DFT results

[G0W0 with the Bethe-Salpeter equation (from r2SCAN)] CaMg₂P₂ (P3̄m1) (remark: estimated for the indirect exciton, with the direct one at 3.38 eV): calculated optical gap by G0W0 and the Bethe-Salpeter equation = 2.40 eV
[G0W0 with the Bethe-Salpeter equation (from r2SCAN)] Tl₂Ta₄O₁₁ (C2/c): calculated optical gap by G0W0 and the Bethe-Salpeter equation = 3.56 eV, energy of the lowest direct exciton by G0W0 and the Bethe-Salpeter equation = 3.62 eV, calculated binding energy of the exciton that the optical gap counts = 0.23 eV